* perovskite polymorph of BaSnO$_{3}$, (110) film at +2% biaxial strain, space group Cmmm: r²SCAN+rVV10 (remark: not checked against measurements) Sn effective coordination number 6, maximum displacement d$_{max}$ of Sn from its ideal site 0.00 Å, maximum displacement d$_{max}$ of O from its ideal site 0.00 Å
* polar orthorhombic (space group No. 29) ZrO$_{2}$ with Sn on 3.12% of cation sites and uncompensated V_O on 3.12% of the O sublattice, stress-free, Zr$_{31}$SnO$_{62}$ SQS supercell, one configuration: r²SCAN+rVV10 effective coordination number of tin 5.0, average first-shell bond length of Sn 2.470 Å, effective coordination number of zirconium 6.5, average first-shell bond length of Zr 2.140 Å, effective coordination number of oxygen 3.3, average first-shell bond length of O 2.141 Å